Simulation summary

[DFT (LDA)] CdHgTe2(1 0 0) slab (#62), d_slab = 11.6 Å (remark: doubtful: it includes the strain energy of another functional's geometry): surface formation energy = 0.30 J/m2
[DFT-PBEsol] Ta2W5(0001) slab (#166), d_slab = 19.3 Å: surface formation energy = 3.78 J/m2
[r2SCAN+rVV10] ScHfNi(0 0 1) slab (#62), d_slab = 15.3 Å: surface formation energy = 2.04 J/m2
[HISS+SOC] Ba3Si2As4(0 0 1) slab (#15), d_slab = 12.9 Å (remark: doubtful: it includes the strain energy of another functional's geometry): surface formation energy = 0.38 J/m2
[SevenNet-0 (machine-learned potential)] Au2In6Sn(10-10) slab (#164), d_slab = 4.0 Å: surface formation energy = 0.42 J/m2
[DFT (LDA)] Ba3Au4(0 1 0) slab (#71), d_slab = 11.7 Å (remark: doubtful: it includes the strain energy of another functional's geometry): surface formation energy = 0.94 J/m2
[DFT-r2SCAN] Ba2PtAl(11-20) slab (#160), d_slab = 4.4 Å: surface formation energy = 0.44 J/m2
[N12] Sr3PtGa3Ge2 (P-62m), (10-10) surface, 18.6 Å film (remark: doubtful: it includes the strain energy of another functional's geometry): surface formation energy = 0.78 J/m2
[DFT-PBEsol] Fe2Ir(1 1 0) slab (#12), d_slab = 5.3 Å: surface formation energy = 3.20 J/m2
[DFT-r2SCAN] Sn5SSe4(1 0 0) slab (#12), d_slab = 12.1 Å (remark: doubtful: the cell, or its vacuum, may be too small for this result): surface formation energy = 0.11 J/m2
[PET-OMat-S (machine-learned potential)] RhCuSe4(1 0 0) slab (#10), d_slab = 4.8 Å: surface formation energy = 0.38 J/m2
[DFT-PBEsol] CsHO (Pnma), (010) surface, 8.6 Å film: surface formation energy = 0.30 J/m2
[r2SCAN+SOC] MgSc2Hf (R-3m), (11-20) surface, 11.1 Å film: surface formation energy = 1.39 J/m2
[DFT-r2SCAN] NaCuF3(1 0 0) slab (#62), d_slab = 8.3 Å: surface formation energy = 0.41 J/m2
[DFT-PBEsol] Rh3Ga(1 0 0) slab (#59), d_slab = 8.7 Å: surface formation energy = 1.90 J/m2
[HSE03] Ti2TaIr(1 1 0) slab (#123), d_slab = 8.7 Å (remark: doubtful: it includes the strain energy of another functional's geometry): surface formation energy = 2.30 J/m2